{"formula": "Pr-substituted polar orthorhombic HfO2 with Pr on 6.25% of cation sites and 1.56% of the O sites vacant to compensate it", "case": "0 GPa, one Hf30Pr2O63 quasirandom supercell, spatially uniform +P to −P switching, cross-plane oxygen motion through Pbcm", "xc": "DFT-r2SCAN", "remark": "the same calculation in r2SCAN+rVV10 missed its lab check; real films switch at far lower fields", "intrinsic coercive field for forward switching, from the steepest slope of the energy path [MV/cm]": 18.7, "backward-switching intrinsic Ec, from the steepest gradient of the energy–polarization path [MV/cm]": 18.4}